The interstitial-interstitial C–N complex in Ru (No. 194) (supercell, N_sites = 96) was studied in RPBE on rescaled r²SCAN geometries (remark: not checked against measurements; may not be converged with the k-mesh), where its E_bind for the most energetically favourable geometry found (positive if bound) equals 0.035 eV.